{"formula": "intermetallic Ca8PtZn2", "sg": "C2/m", "xc": "r²SCAN", "states at the Fermi level per eV per atom of its element (Ca 3d)": 0.93, "states at the Fermi level per eV per atom of its element (Pt 5d)": 0.083, "states at the Fermi level per eV per atom of its element (Zn 3d)": 0.005}
{"formula": "bismuth nickel chromium oxide Bi2NiCrO6", "sg": "P2_1/c", "xc": "r²SCAN+U", "states at the Fermi level per eV per atom of its element (Bi 6s)": 0.085, "states at the Fermi level per eV per atom of its element (Bi 6p)": 0.025, "states at the Fermi level per eV per atom of its element (Ni 3d)": 0.049, "states at the Fermi level per eV per atom of its element (Cr 3d)": 0.57, "states at the Fermi level per eV per atom of its element (O 2p)": 0.19}
{"formula": "intermetallic Sr3Ir4Ga4", "sg": "I-43m", "xc": "r²SCAN", "states at the Fermi level per eV per atom of its element (Sr 4d)": 0.32, "states at the Fermi level per eV per atom of its element (Ir 5d)": 0.57, "states at the Fermi level per eV per atom of its element (Ga 4s)": 0.070, "states at the Fermi level per eV per atom of its element (Ga 4p)": 0.35}
{"formula": "magnesium indium nitride Mg2InN", "sg": "P6_3/mmc", "xc": "r²SCAN", "states at the Fermi level per eV per atom of its element (In 5s)": 0.090, "states at the Fermi level per eV per atom of its element (In 5p)": 0.68, "states at the Fermi level per eV per atom of its element (N 2p)": 0.12}
{"formula": "intermetallic Mn3Ir4Ga", "sg": "Pmmm", "xc": "r²SCAN", "states at the Fermi level per eV per atom of its element (Mn 3d)": 0.42, "states at the Fermi level per eV per atom of its element (Ir 5d)": 0.56, "states at the Fermi level per eV per atom of its element (Ga 4s)": 0.016, "states at the Fermi level per eV per atom of its element (Ga 4p)": 0.047}
{"formula": "intermetallic La2RhSn3", "sg": "Cm", "xc": "r²SCAN", "states at the Fermi level per eV per atom of its element (La 5d)": 0.98, "states at the Fermi level per eV per atom of its element (La 4f)": 0.11, "states at the Fermi level per eV per atom of its element (Rh 4d)": 0.56, "states at the Fermi level per eV per atom of its element (Sn 5s)": 0.047, "states at the Fermi level per eV per atom of its element (Sn 5p)": 0.46}
{"formula": "intermetallic Mg2IrGa6", "sg": "P-3m1", "xc": "r²SCAN", "states at the Fermi level per eV per atom of its element (Ir 5d)": 0.35, "states at the Fermi level per eV per atom of its element (Ga 4s)": 0.077, "states at the Fermi level per eV per atom of its element (Ga 4p)": 0.23}
{"formula": "Ti12Zn3Ga", "sg": "P4/mmm", "xc": "r²SCAN", "states at the Fermi level per eV per atom of its element (Ti 3d)": 1.00, "states at the Fermi level per eV per atom of its element (Zn 3d)": 0.020, "states at the Fermi level per eV per atom of its element (Ga 4s)": 0.006, "states at the Fermi level per eV per atom of its element (Ga 4p)": 0.084}
{"formula": "intermetallic YAu3Al2", "sg": "Cmmm", "xc": "r²SCAN", "states at the Fermi level per eV per atom of its element (Y 4d)": 0.75, "states at the Fermi level per eV per atom of its element (Au 5d)": 0.090, "states at the Fermi level per eV per atom of its element (Al 3p)": 0.33}
{"formula": "intermetallic TiW2Mn", "sg": "F-43m", "xc": "r²SCAN", "states at the Fermi level per eV per atom of its element (Ti 3d)": 0.50, "states at the Fermi level per eV per atom of its element (W 5d)": 0.34, "states at the Fermi level per eV per atom of its element (Mn 3d)": 0.64}
{"formula": "SrNi2In", "sg": "R-3m", "xc": "r²SCAN", "states at the Fermi level per eV per atom of its element (Sr 4d)": 0.31, "states at the Fermi level per eV per atom of its element (Ni 3d)": 0.71, "states at the Fermi level per eV per atom of its element (In 5s)": 0.034, "states at the Fermi level per eV per atom of its element (In 5p)": 0.60}
{"formula": "Ni7GeSb2", "sg": "I4/mmm", "xc": "r²SCAN", "states at the Fermi level per eV per atom of its element (Ni 3d)": 0.28, "states at the Fermi level per eV per atom of its element (Ge 4s)": 0.014, "states at the Fermi level per eV per atom of its element (Ge 4p)": 0.20, "states at the Fermi level per eV per atom of its element (Sb 5s)": 0.016, "states at the Fermi level per eV per atom of its element (Sb 5p)": 0.24}
{"formula": "intermetallic Rh4IrPt4", "sg": "I4/mmm", "xc": "r²SCAN", "states at the Fermi level per eV per atom of its element (Rh 4d)": 1.89, "states at the Fermi level per eV per atom of its element (Ir 5d)": 1.73, "states at the Fermi level per eV per atom of its element (Pt 5d)": 1.11}
{"formula": "intermetallic La2AgZn2", "sg": "C2/m", "xc": "r²SCAN", "states at the Fermi level per eV per atom of its element (La 5d)": 1.04, "states at the Fermi level per eV per atom of its element (La 4f)": 0.12, "states at the Fermi level per eV per atom of its element (Ag 4d)": 0.048, "states at the Fermi level per eV per atom of its element (Zn 3d)": 0.010}
{"formula": "YCu2Sn2", "sg": "P21/m", "xc": "r²SCAN", "states at the Fermi level per eV per atom of its element (Y 4d)": 0.49, "states at the Fermi level per eV per atom of its element (Cu 3d)": 0.080, "states at the Fermi level per eV per atom of its element (Sn 5s)": 0.043, "states at the Fermi level per eV per atom of its element (Sn 5p)": 0.29}
{"formula": "Sn6As2TeS3", "sg": "C2/m", "xc": "r²SCAN+rVV10", "states at the Fermi level per eV per atom of its element (Sn 5s)": 0.18, "states at the Fermi level per eV per atom of its element (Sn 5p)": 0.18, "states at the Fermi level per eV per atom of its element (As 4s)": 0.028, "states at the Fermi level per eV per atom of its element (As 4p)": 0.42, "states at the Fermi level per eV per atom of its element (Te 5s)": 0.020, "states at the Fermi level per eV per atom of its element (Te 5p)": 0.27}